{"compound": "transition state for the insertion reaction RhCl(PF₃)₂ + SiH₂ → Rh(SiH₂Cl)(PF₃)₂ in the gas phase", "system": "reaction path with spin multiplicity 1", "method": "ωB97X-D3(BJ)", "distance between the Rh and Cl atoms of the bond being broken [angstrom]": 2.60, "Mayer bond index of the breaking Rh···Cl bond": 0.33, "length of the forming Rh–Si bond [angstrom]": 2.46, "Rh–Si Mayer bond order (forming bond)": 0.52, "length of the forming Si–Cl bond [angstrom]": 2.19, "Si–Cl Mayer bond order (forming bond)": 0.89}
{"compound": "TS of the ligand exchange RhCl(PF₃)₂(g) + Al(CH₃)₃(g) → Rh(CH₃)(PF₃)₂(g) + Al(CH₃)₂Cl(g)", "system": "singlet PES, step 1/2", "method": "ωB97X-D3(BJ)", "Rh–Cl distance (bond broken in the reaction) [angstrom]": 2.32, "Rh-Cl Mayer bond order (bond broken by the reaction)": 0.83, "Al–C distance (bond broken in the reaction) [angstrom]": 2.16, "Al-C Mayer bond order (bond broken by the reaction)": 0.49, "r(Rh–C) for the bond made in the reaction [angstrom]": 2.18, "rhodium-carbon bond order from Mayer analysis for the bond that the reaction forms": 0.67}
{"compound": "the reactant complex of the gas-phase ligand exchange RhCl(CO)2 + Al(C2H5)3 → Rh(C2H5)(CO)2 + Al(C2H5)2Cl", "system": "singlet", "method": "ωB97X-D3(BJ)", "Rh–Cl distance (bond broken in the reaction) [angstrom]": 2.31, "Rh-Cl Mayer bond order (bond broken by the reaction)": 0.84, "Al–C distance (bond broken in the reaction) [angstrom]": 2.21, "Al-C Mayer bond order (bond broken by the reaction)": 0.45, "r(Rh–C) for the bond made in the reaction [angstrom]": 2.17, "rhodium-carbon bond order from Mayer analysis for the bond that the reaction forms": 0.60}
{"compound": "the gas-phase silylation RhCl(PF3)2 + SiH4 → Rh(SiH3)(PF3)2 + HCl", "method": "ωB97X-D3(BJ)", "first reactant's reacting Rh–Cl bond length [angstrom]": 2.26, "Mayer bond order in reactant 1 of the Rh–Cl bond involved in the reaction": 0.86, "Hirshfeld charge of Rh in the first reactant [e]": 0.13, "reacting H-Si bond distance in reactant 2 [angstrom]": 1.48, "Mayer bond order in reactant 2 of the H–Si bond involved in the reaction": 0.96}
{"compound": "transition state for the insertion reaction RhCl(CO)₂ + SiF₂ → Rh(SiClF₂)(CO)₂ in the gas phase", "system": "singlet PES, step 2/2", "method": "ωB97X-D3(BJ)", "Rh–Cl distance (bond broken in the reaction) [angstrom]": 2.87, "Rh-Cl Mayer bond order (bond broken by the reaction)": 0.21, "r(Rh–Si) for the bond made in the reaction [angstrom]": 2.18, "rhodium-silicon bond order from Mayer analysis for the bond that the reaction forms": 1.14, "r(Si–Cl) for the bond made in the reaction [angstrom]": 2.08, "silicon-chlorine bond order from Mayer analysis for the bond that the reaction forms": 1.02}
{"compound": "TS of the ligand exchange RhCl(PF₃)₂(g) + SiH₂Cl₂(g) → RhH(PF₃)₂(g) + SiHCl₃(g)", "system": "singlet PES, step 1/2", "method": "ωB97X-D3(BJ)", "Rh–Cl distance (bond broken in the reaction) [angstrom]": 2.32, "Rh-Cl Mayer bond order (bond broken by the reaction)": 0.69, "Si–H distance (bond broken in the reaction) [angstrom]": 1.54, "Si-H Mayer bond order (bond broken by the reaction)": 0.63, "r(Rh–H) for the bond made in the reaction [angstrom]": 1.73, "rhodium-hydrogen bond order from Mayer analysis for the bond that the reaction forms": 0.31}
{"compound": "ligand-exchange pathway from RhCl₃ + Si₂H₆ to RhHCl₂ + SiH₃SiH₂Cl in the gas phase", "method": "ωB97X-D3(BJ)", "remark": "a ground state's spin is unsure", "first reactant's reacting Rh–Cl bond length [angstrom]": 2.16, "Mayer bond order in reactant 1 of the Rh–Cl bond involved in the reaction": 1.09, "Hirshfeld charge of Rh in the first reactant [e]": 0.47}
{"compound": "TS(RhCl(CO)₂ + H → Rh(CO)₂ + HCl, gas-phase abstraction)", "system": "doublet-state reaction", "method": "ωB97X-D3(BJ)", "distance between the Rh and Cl atoms of the bond being broken [angstrom]": 2.55, "Mayer bond index of the breaking Rh···Cl bond": 0.33, "length of the forming H–Cl bond [angstrom]": 1.31, "H–Cl Mayer bond order (forming bond)": 0.88}
{"compound": "gaseous RhCl3", "method": "PBE0-D3(BJ)", "remark": "a ground state's spin is unsure", "distance from the central Rh to the ligand Cl atom [angstrom]": 2.152, "partial charge on the central Rh from IAO population analysis [e]": 0.76, "net atomic charge of the central rhodium atom by Bader partitioning [e]": 0.91}
{"compound": "transition structure for gas-phase silyl-group transfer between RhCl(PF₃)₂ and Si₂H₆ to form Rh(SiH₃)(PF₃)₂ and SiH₃Cl", "system": "singlet PES, step 1/2", "method": "ωB97X-D3(BJ)", "Rh–Cl distance (bond broken in the reaction) [angstrom]": 2.34, "Rh-Cl Mayer bond order (bond broken by the reaction)": 0.79, "bond length d_Si–Si of the cleaving bond [angstrom]": 2.43, "Si–Si Mayer bond order (breaking bond)": 0.70, "r(Rh–Si) for the bond made in the reaction [angstrom]": 2.59, "rhodium-silicon bond order from Mayer analysis for the bond that the reaction forms": 0.44}
{"compound": "transition structure for gas-phase silyl-group transfer between RhCl(CO)₂ and Si₂Cl₆ to form Rh(SiCl₃)(CO)₂ and SiCl₄", "system": "singlet PES, step 1/2", "method": "ωB97X-D3(BJ)", "Rh–Cl distance (bond broken in the reaction) [angstrom]": 2.31, "Rh-Cl Mayer bond order (bond broken by the reaction)": 0.89, "bond length d_Si–Si of the cleaving bond [angstrom]": 2.42, "Si–Si Mayer bond order (breaking bond)": 0.70, "r(Rh–Si) for the bond made in the reaction [angstrom]": 2.61, "rhodium-silicon bond order from Mayer analysis for the bond that the reaction forms": 0.41}
{"compound": "gaseous [RhCl(CO)2]2", "method": "PBE0-D3(BJ)", "distance from the central Rh to the ligand Cl atom [angstrom]": 2.384, "distance from the central Rh to the ligand C atom [angstrom]": 1.836, "partial charge on the central Rh from IAO population analysis [e]": 0.38, "net atomic charge of the central rhodium atom by Bader partitioning [e]": 0.60, "spacing between the two central atoms [angstrom]": 3.503}
{"compound": "the transition state of the gas-phase silylation RhCl(PF3)2 + SiH2Cl2 → Rh(SiHCl2)(PF3)2 + HCl", "system": "singlet path, step 2 of 2", "method": "ωB97X-D3(BJ)", "Rh–Cl distance (bond broken in the reaction) [angstrom]": 2.45, "Rh-Cl Mayer bond order (bond broken by the reaction)": 0.57, "H–Si distance (bond broken in the reaction) [angstrom]": 3.48, "H-Si Mayer bond order (bond broken by the reaction)": 0.00, "r(Rh–Si) for the bond made in the reaction [angstrom]": 2.30, "rhodium-silicon bond order from Mayer analysis for the bond that the reaction forms": 0.97}
{"compound": "ligand-exchange pathway from RhCl(PF₃)₂ + SiH₂Cl₂ to RhH(PF₃)₂ + SiHCl₃ in the gas phase", "method": "ωB97X-D3(BJ)", "first reactant's reacting Rh–Cl bond length [angstrom]": 2.26, "Mayer bond order in reactant 1 of the Rh–Cl bond involved in the reaction": 0.86, "Hirshfeld charge of Rh in the first reactant [e]": 0.13, "reacting Si-H bond distance in reactant 2 [angstrom]": 1.47, "Mayer bond order in reactant 2 of the Si–H bond involved in the reaction": 0.94, "Hirshfeld partial charge on the Si atom of the second reactant [e]": 0.35}
{"compound": "gas-phase reaction between RhCl(CO)₂ and SiH₂ yielding the insertion product Rh(SiH₂Cl)(CO)₂", "method": "ωB97X-D3(BJ)", "first reactant's reacting Rh–Cl bond length [angstrom]": 2.24, "Mayer bond order in reactant 1 of the Rh–Cl bond involved in the reaction": 0.84, "Hirshfeld charge of Rh in the first reactant [e]": 0.27}
{"compound": "gas-phase reaction between RhCl(PF₃)₂ and SiH₂ yielding the insertion product Rh(SiH₂Cl)(PF₃)₂", "method": "ωB97X-D3(BJ)", "Rh···Cl distance for the cleaved bond in the product [angstrom]": 3.23, "Rh–Cl Mayer bond order in the product (broken bond)": 0.10, "d(Rh–Si) of the new bond in the product [angstrom]": 2.24, "MBO of the newly formed Rh–Si bond in the product": 1.06, "d(Si–Cl) of the new bond in the product [angstrom]": 2.07, "MBO of the newly formed Si–Cl bond in the product": 1.08}
{"compound": "entrance-channel complex of the gas-phase RhCl(CO)₂ + N₂H₄ → Rh(NH₂NH)(CO)₂ + HCl protolysis", "system": "singlet state", "method": "ωB97X-D3(BJ)", "Rh–Cl distance (bond broken in the reaction) [angstrom]": 2.33, "Rh-Cl Mayer bond order (bond broken by the reaction)": 0.69, "H–N distance (bond broken in the reaction) [angstrom]": 1.02, "H-N Mayer bond order (bond broken by the reaction)": 0.97, "r(Rh–N) for the bond made in the reaction [angstrom]": 2.13, "rhodium-nitrogen bond order from Mayer analysis for the bond that the reaction forms": 0.44}
{"compound": "the reactant complex of the gas-phase insertion RhCl(CO)2 + SiF2 → Rh(SiClF2)(CO)2", "system": "singlet", "method": "ωB97X-D3(BJ)", "Rh–Cl distance (bond broken in the reaction) [angstrom]": 2.32, "Rh-Cl Mayer bond order (bond broken by the reaction)": 0.86, "r(Rh–Si) for the bond made in the reaction [angstrom]": 2.16, "rhodium-silicon bond order from Mayer analysis for the bond that the reaction forms": 1.34, "r(Si–Cl) for the bond made in the reaction [angstrom]": 4.49, "silicon-chlorine bond order from Mayer analysis for the bond that the reaction forms": 0.09}
{"compound": "TS(RhCl₃ + H → RhCl₂ + HCl, gas-phase abstraction)", "system": "doublet-state reaction", "method": "ωB97X-D3(BJ)", "distance between the Rh and Cl atoms of the bond being broken [angstrom]": 2.29, "Mayer bond index of the breaking Rh···Cl bond": 0.74, "length of the forming H–Cl bond [angstrom]": 1.64, "H–Cl Mayer bond order (forming bond)": 0.38}
{"compound": "pre-reactive complex for the silylation reaction RhCl(PF₃)₂ + SiH₄ → Rh(SiH₃)(PF₃)₂ + HCl in the gas phase", "system": "singlet state", "method": "ωB97X-D3(BJ)", "Rh–Cl distance (bond broken in the reaction) [angstrom]": 2.31, "Rh-Cl Mayer bond order (bond broken by the reaction)": 0.80, "H–Si distance (bond broken in the reaction) [angstrom]": 1.79, "H-Si Mayer bond order (bond broken by the reaction)": 0.37, "r(Rh–Si) for the bond made in the reaction [angstrom]": 2.36, "rhodium-silicon bond order from Mayer analysis for the bond that the reaction forms": 0.76}
{"compound": "reactant complex of the gas-phase oxidative addition Rh(acac) + SiH2Cl2 → RhH(SiHCl2)(acac)", "system": "triplet; acac: acetylacetonate", "method": "ωB97X-D3(BJ)", "length of the shorter additional bond between the reactants (Rh-Cl) [angstrom]": 2.43, "Rh-Cl Mayer bond index for the shorter of the additional bonds between the reactant fragments": 0.52, "Rh···Cl separation in the longer of the additional bonds joining the reactants [angstrom]": 2.57, "bond order (Mayer) of the longer extra rhodium–chlorine bond joining the two reactants": 0.37, "Σq_Hirshfeld (atoms of reactant 1) [e]": 0.06, "net spin population on the first reactant fragment": 1.88}
{"compound": "product complex of the gas-phase ligand exchange RhCl(CO)2 + Al(N(CH3)2)3 → Rh(N(CH3)2)(CO)2 + Al(N(CH3)2)2Cl", "system": "singlet state", "method": "ωB97X-D3(BJ)", "Rh–Cl distance (bond broken in the reaction) [angstrom]": 3.86, "Rh-Cl Mayer bond order (bond broken by the reaction)": 0.00, "Al–N distance (bond broken in the reaction) [angstrom]": 1.91, "Al-N Mayer bond order (bond broken by the reaction)": 0.73, "r(Rh–N) for the bond made in the reaction [angstrom]": 2.13, "rhodium-nitrogen bond order from Mayer analysis for the bond that the reaction forms": 0.39}
{"compound": "gas-phase formation of Rh(NH₂NH)(CO)₂ and HCl from RhCl(CO)₂ and N₂H₄ by protonolysis", "method": "ωB97X-D3(BJ)", "first reactant's reacting Rh–Cl bond length [angstrom]": 2.24, "Mayer bond order in reactant 1 of the Rh–Cl bond involved in the reaction": 0.84, "Hirshfeld charge of Rh in the first reactant [e]": 0.27, "reacting H-N bond distance in reactant 2 [angstrom]": 1.02, "Mayer bond order in reactant 2 of the H–N bond involved in the reaction": 0.99}
{"compound": "prereactive complex in the gas-phase abstraction reaction of H atoms with RhCl(CO)₂ forming Rh(CO)₂ and HCl", "system": "doublet state", "method": "ωB97X-D3(BJ)", "Rh–Cl distance (bond broken in the reaction) [angstrom]": 2.32, "Rh-Cl Mayer bond order (bond broken by the reaction)": 0.93, "r(H–Cl) for the bond made in the reaction [angstrom]": 3.74, "hydrogen-chlorine bond order from Mayer analysis for the bond that the reaction forms": 0.04}
{"compound": "complex of Rh(SiH₃)(PF₃)₂ with SiH₃Cl resulting from gas-phase silyl group transfer between RhCl(PF₃)₂ and Si₂H₆", "system": "singlet state", "method": "ωB97X-D3(BJ)", "Rh–Cl distance (bond broken in the reaction) [angstrom]": 3.31, "Rh-Cl Mayer bond order (bond broken by the reaction)": 0.09, "bond length d_Si–Si of the cleaving bond [angstrom]": 4.38, "Si–Si Mayer bond order (breaking bond)": 0.02, "r(Rh–Si) for the bond made in the reaction [angstrom]": 2.42, "rhodium-silicon bond order from Mayer analysis for the bond that the reaction forms": 0.83}
{"compound": "gaseous RhCl2⁻", "system": "triplet, anion of: rhodium dichloride", "method": "ωB97X-D3(BJ)", "rhodium–chlorine distance (centre to ligand) [angstrom]": 2.314, "bond angle ∠(Cl–Rh–Cl) [deg]": 179}
{"compound": "gaseous RhCl(PF3)2", "method": "PBE0-D3(BJ)", "distance from the central Rh to the ligand Cl atom [angstrom]": 2.232, "shortest Rh-P distance, centre to ligand [angstrom]": 2.078, "longest center-to-ligand Rh-P distance [angstrom]": 2.137, "partial charge on the central Rh from IAO population analysis [e]": 0.02, "net atomic charge of the central rhodium atom by Bader partitioning [e]": 0.12}
{"compound": "ligand-exchange pathway from RhCl(CO)₂ + Si₂H₆ to RhH(CO)₂ + SiH₃SiH₂Cl in the gas phase", "method": "ωB97X-D3(BJ)", "first reactant's reacting Rh–Cl bond length [angstrom]": 2.24, "Mayer bond order in reactant 1 of the Rh–Cl bond involved in the reaction": 0.84, "Hirshfeld charge of Rh in the first reactant [e]": 0.27, "reacting Si-H bond distance in reactant 2 [angstrom]": 1.49, "Mayer bond order in reactant 2 of the Si–H bond involved in the reaction": 0.95, "Hirshfeld atomic charge of Si at the reaction center in reactant 2 [e]": 0.2}
{"compound": "intermediate along the RhCl(PF₃)₂ + SiH₂Cl₂ → Rh(SiHCl₂)(PF₃)₂ + HCl silylation pathway in the gas phase", "system": "singlet, containing the reactant's Rh–Cl bond and the product's Rh–Si bond but no other reacting bond", "method": "ωB97X-D3(BJ)", "Rh–Cl distance (bond broken in the reaction) [angstrom]": 2.33, "Rh-Cl Mayer bond order (bond broken by the reaction)": 0.81, "H–Si distance (bond broken in the reaction) [angstrom]": 2.06, "H-Si Mayer bond order (bond broken by the reaction)": 0.21, "r(Rh–Si) for the bond made in the reaction [angstrom]": 2.25, "rhodium-silicon bond order from Mayer analysis for the bond that the reaction forms": 1.00}
{"compound": "pre-reaction complex for the gas-phase abstraction reaction RhCl₃ + SiH₃ → RhCl₂ + SiH₃Cl", "system": "doublet state", "method": "ωB97X-D3(BJ)", "Rh–Cl distance (bond broken in the reaction) [angstrom]": 2.16, "Rh-Cl Mayer bond order (bond broken by the reaction)": 1.09, "r(Si–Cl) for the bond made in the reaction [angstrom]": 2.99, "silicon-chlorine bond order from Mayer analysis for the bond that the reaction forms": 0.07}
{"compound": "the reactant complex of the gas-phase abstraction RhCl(CO)2 + CH3 → Rh(CO)2 + CH3Cl", "system": "doublet", "method": "ωB97X-D3(BJ)", "Rh–Cl distance (bond broken in the reaction) [angstrom]": 2.32, "Rh-Cl Mayer bond order (bond broken by the reaction)": 0.91, "r(C–Cl) for the bond made in the reaction [angstrom]": 4.28, "carbon-chlorine bond order from Mayer analysis for the bond that the reaction forms": 0.06}
{"compound": "gaseous RhCl", "method": "PBE0-D3(BJ)", "remark": "spin-orbit coupling is treated only roughly", "distance from the central Rh to the ligand Cl atom [angstrom]": 2.256, "partial charge on the central Rh from IAO population analysis [e]": 0.54, "net atomic charge of the central rhodium atom by Bader partitioning [e]": 0.55}